Simulation summary

formula	system	method	remark	E<sub>B</sub>(Ga 2p) − ⟨E<sub>B</sub>(Ga 2p, defect-free film)⟩ [eV]
amorphous Ga-Zn-O with Ga:Zn = 5:1	Ga atom (with a share of the trapped electrons; neighbours O at 1.86, 1.91 and 1.92 Å; nearest metal Ga at 2.49 Å; 1.53 Å from the defect) at an O vacancy (charge 0; the missing O was bonded to 3 Ga; nearest metals Ga at 1.5 Å, Ga at 1.5 Å, Ga at 2.4 Å, Ga at 2.9 Å and Ga at 3.3 Å)	LAK ΔSCF on r2SCAN geometries	not checked against measurements; a learned potential made the glass	-1.01
amorphous Ga-Zn-O with Ga:Zn = 2:1	Ga atom (with a share of the trapped electrons; neighbours O at 1.85, 1.93 and 2.05 Å; nearest metal Zn at 2.54 Å; 1.77 Å from the defect) at an O vacancy holding one H (charge -1; as H on metal; the missing O was bonded to 2 Ga and 2 Zn; nearest metals Ga at 1.8 Å, Zn at 2.1 Å, Zn at 2.1 Å, Ga at 2.4 Å and Ga at 3.3 Å)	r2SCAN ΔSCF	not checked against measurements; a learned potential made the glass; metals trap two of the electrons; includes a lasting rearrangement of the glass; without the cell's charged background, about 0.2 eV higher per unit of positive charge	-0.74